Calculated properties

1. the reaction SiH2I2* → SiH2I* + I* on Si-terminated Mo3Si(110) precovered with 5.9 I per nm², 1.35 nm² cell: harmonic transition-state theory on optB88-vdW//rev-vdW-DF2 (remark: the same calculation in rev-vdW-DF2 missed its lab check on clean surfaces' barriers; any barrier to entering the layer is left out; only an estimate, as no saddle converged) log10 of the reactive uptake coefficient at 300 °C, excluding site blocking by the layer -16.0
2. one Ca atom on substrate-free graphene with a V6 hole (one C6 ring removed) and one F attached to each of its 6 rim atoms, at the saddle point for penetration through the sheet: r2SCAN+rVV10 (remark: the spin state depends on the k-mesh) Hirshfeld magnetic moment of Ca 0.01 μ_B, total magnetization 0.99 μ_B
3. silylated a-SiO2 (OSiMe3: 2.1 nm⁻², OH: 2.1 nm⁻²), etch step (*O)3Si(OSi(CH3)3) + HF(g) + HF(g) → (*O)3SiF + HF(g) + Si(CH3)3(OH)(g) (HF replacing OSi(CH3)3, with a second HF as the proton's relay), reaction site: Si, initial bonds to O: 1.59, 1.61, 1.65 and 1.65 Å, bond broken: 1.59 Å, cell area: 1.45 nm²: r2SCAN+rVV10 (remark: one patch of a glass that a learned potential made; one site of one small amorphous model; the product has a lower form) ΔZPE of reaction (isolated reactants to isolated products) 0.07 eV
4. β-Ga2O3 in C2/m, Al on Ga's site next to Ca on Ga's site, charge 0, spin 1/2, on the Ga site with 6 O at a mean 2.00 Å and the Ga site with 6 O at a mean 2.00 Å, about C1 symmetry, nucleus: O with 3 Ga at 1.84 to 1.96 Å, 2.89 Å from the atom with the most spin: hybrid DFT (HSE06) Np↑ − Np↓ in the atom's PAW sphere 0.034 electrons
5. fluorinated monoclinic HfO2(-111), with 18.3 F per nm², reaction HfH3* + F* + H2(g) → HfH4* + HF(g) at a top Hf atom (originally bonded to 6 F; already out on the surface, 6.3 Å from its lattice site), in a rebuilt form of the surface, 1.31 nm² cell: rev-vdW-DF2//r2SCAN+rVV10 (remark: not checked against measurements; includes a rearrangement of the surface; the last uptake includes an O atom's return to its site; the surface has many rebuilt forms, and lower ones may exist; the surface is metastable, as it has a lower form) reaction energy of ligand uptake 1.90 eV
6. zinc-blende InP in F-43m, Fe on In's site, charge -1, spin 2, about D2d symmetry, nucleus: In with 4 P at 2.54 to 2.57 Å, 4.13 Å from the atom with the most spin, mean of 8 alike: hybrid DFT (HSE06) net spin within the atom's Voronoi cell 0.007 electrons, spin-up minus spin-down s occupation in the atom's PAW sphere 0.002 electrons, Np↑ − Np↓ in the atom's PAW sphere 0.004 electrons, d-projected spin magnetization within the atom's PAW sphere 0.002 electrons
7. 2-atom Al cluster on the β-Si3N4(10-10) surface with NH2 and NH groups at 4.5 and 4.5 per nm², respectively, putative global minimum, unreacted with the surface: HSE06+D3(BJ)//r2SCAN+rVV10 (remark: the same calculation in r2SCAN+rVV10 missed its lab check; may include a change of the surface itself) energy released per atom when isolated adatoms aggregate into the cluster (positive if exothermic) 0.52 eV, energy cost of splitting off one atom as an isolated adatom 1.04 eV
8. the gas-phase protolysis Pt(CH3)(NH2)(CO)2 + NH3 → Pt(NH2)2(CO)2 + CH4: CCSD(T)//ωB97X-D3(BJ) (remark: the same calculation in ωB97M-V missed its lab check on transition metals' reaction enthalpies) enthalpy change of the reaction at 298 K 5.4 kJ mol⁻¹
9. first saddle point along the Zr–O bond-breaking path for ZrF3-OZr(OH)3 (ZrO2 cluster model) + HF + H3O⁺ in water, 3 further explicit waters, etchant at 1 mol/L, its parts already together, a path on which the metal first binds the new group; at this point: Zr-F forms and H transfer: B3LYP-D4/C-PCM Zr–O_LG distance (LG: leaving group) 2.130 angstrom, magnitude of the imaginary wavenumber 83 1/cm, bond-forming Zr–F distance 2.932 angstrom, angle between the incoming and leaving groups at the reaction center 69 °
10. elementary step CH3N* + * → CH2N* + H* on Ni2Al3(10-11) with Al termination: r2SCAN+rVV10//rev-vdW-DF2 (remark: not checked against measurements) ΔEr (each adsorbed species calculated separately) -0.03 eV
11. bare NiSi (010) substrate (Pnma axes, b < a, c), C atom (bonded to 3 H and C; one of 6 alike) of intact adsorbed SiH2(NHtBu)2, 0.44 nm⁻² coverage: RPBE ΔSCF on r2SCAN+rVV10 geometries (remark: not checked against measurements; the thin slab distorts; the surface is metastable, as it has a lower form; the hole is probably overscreened in this small cell) core-level C 1s binding-energy shift (relative to C bonded to 3 H and C in gaseous SiH2(NHtBu)2, after adding the adsorbate-free surface's work function) 0.02 eV
12. alpha-quartz germanium(IV) oxide in P3_121, N(O)–N(O), ground-state structure at each charge state q: hybrid DFT (HSE06) (remark: the pair may not be bound; not checked against measurements) Ω_rel for q = -2 with EF at the valence-band maximum 4.9 Å^3, relaxation volume for q = -2, EF at the CBM -13.1 Å^3, strain derivative of the defect formation energy, dE_f/dε, for biaxial tension in the (001) plane, q = -2, EF at the VBM -35 meV/%, strain coefficient of the formation energy for uniaxial stress along [100], tension positive, charge state q = -2, EF = VBM -13 meV/%
13. hexagonal gallium mononitride, Fe(Ga)–F(i), total magnetic moment 3 μB for q = +1 and 4 μB for q = 0, metastable configuration at q = 0: HISS (remark: the same atoms are lower as another defect; may be a broken-symmetry spin state; the pair isn't bound at some charges; such values missed their lab check) E(q = +1, Req of q = 0) − E(q = +1, Req of q = +1) 0.70 eV, Huang–Rhys factor in charge state +1, starting from the geometry of charge state 0 20, effective phonon energy at charge +1, +1/0 configuration coordinate 31 meV, E(q = 0, Req of q = +1) − E(q = 0, Req of q = 0) 0.89 eV, Huang–Rhys factor in charge state 0, starting from the geometry of charge state +1 22, effective phonon energy at charge 0, +1/0 configuration coordinate 36 meV
14. GaAs(110) (bare), band of the Ga-N stretch of N bonded to two C and Ga (mixed with the skeletal bend at N bonded to two C and Ga; the higher in wavenumber of 2 such; one mode per cell) at the reacting site after the step SiMe3(NMe2) → SiMe3* + NMe2*, 1.4 nm² surface cell: DFT-PBEsol (remark: the product may have lower forms) harmonic normal-mode frequency 521 1/cm
15. holmium-doped ZrO2 in the polar Pca2_1 phase, Ho on 18.8% of cation sites with compensating V_O on 4.69% of O sites, zero external stress, one Zr26Ho6O61 SQS supercell, one domain, index 1 for the long axis and 3 for the polar axis, pointing along P relative to fluorite: DFT (r2SCAN) (remark: not checked against measurements; the polar phase is strongly distorted; a more distorted form of the stress-free polar phase is lower) piezoelectric coefficient e33 -0.01 C/m2, piezoelectric coefficient e31 0.48 C/m2, piezoelectric coefficient e32 -0.31 C/m2, piezoelectric coefficient e15 0.21 C/m2, piezoelectric coefficient e24 0.81 C/m2
16. a-InGaZnO (In:Ga:Zn = 1:2:1), O atom (neighbours Ga at 1.83 Å (which has 4 O), Ga at 1.86 Å (4 O), In at 2.14 Å (6 O)), defect-free, melt-quenched sample 6, broadened by 1 eV, energy scale aligned to the experimental peak of ZnO: r2SCAN with half a core hole (remark: such values missed their lab check; a learned potential made the glass) E_onset (O K-edge, σ = 0.25 Mb) 532.39 eV, centroid energy of the O K-edge absorption spectrum between 528 and 548 eV 539.21 eV, O K-edge XANES peak energy (peak 1 of 2) 538.0 eV, energy position of oxygen K-edge XANES peak 2 of 2 539.8 eV